First-principles data

At the r2SCAN level, Pd4Cu3Sn (space group P4/mmm) shows a reflectance (450 nm) of 52 %, a reflectance (550 nm) of 60 %, a reflectance (633 nm) of 64 % and a reflectance (650 nm) of 65 %. According to r2SCAN, HSeU (space group P-6m2, No. 187) has a net magnetic moment of 1.00 μB/atom. At the r2SCAN level, CsCu2Se2 (space group I4/mmm) shows a states at the Fermi level per eV per atom of its element (Cu 3d) of 0.52 and a states at the Fermi level per eV per atom of its element (Se 4p) of 0.73. According to r2SCAN, CoPt$_{6}$Rh$_{2}$ (space group C2/m, No. 12) has a nearest neighbours (Rh–Pt) of 2.66 Å and a nearest neighbours (Co–Pt) of 2.67 Å. According to r²SCAN+U+rVV10, Mn$_{5}$O$_{12}$V (space group C2/m, No. 12) has an other spins edge below the valence band top of 1.12 eV and an other spins edge above the conduction band bottom of 0.63 eV. According to r2SCAN, Cr$_{2}$PdSe$_{4}$ (space group Fd-3m, No. 227) has a net magnetic moment of 0.72 μB/atom. According to r²SCAN+rVV10, C$_{10}$H$_{14}$CdN$_{8}$O$_{2}$ (space group P-1, No. 2) has an electron density of states mass of 4.9 m_e, an effective density of conduction states at 300 K of 2.7e+20 per cm³, a distance to the next conduction band of 0.06 eV, a hole mass of 6.7 m_e, a hole density of states mass of 9.8 m_e and an effective density of valence states at 300 K of 7.7e+20 per cm³. According to r2SCAN, Ti3TlC (space group Pm-3m) has an interband ε2 (0.5 eV) of 30, an interband ε2 (0.75 eV) of 29, an interband ε2 (1 eV) of 22, an interband ε2 (1.25 eV) of 19, an interband ε2 (1.5 eV) of 16 and an interband ε2 (2 eV) of 19. According to r2SCAN, Ag3Zn3Al2 (space group C2/m) has a width of hyperbolic range of 0.00 eV and a mean interband ε2 from 800 to 2500 nm of 58. At the r2SCAN level, AlGa$_{17}$Zn$_{11}$ (space group Cm, No. 8) shows a states at the Fermi level of 0.30 per eV per atom. At the r2SCAN level, CuIrScY (space group F-43m, No. 216) shows a shear modulus of 37.8 GPa, a Young's modulus of 102 GPa, a Poisson ratio of 0.36, a density of 8.73 g/cm³, a hydrostatic bulk modulus of 118 GPa and a universal anisotropy index of 0.01. At the r2SCAN level, NiRhSnTi (space group I-4m2, No. 119) shows a volume of 14.9 Å³/atom.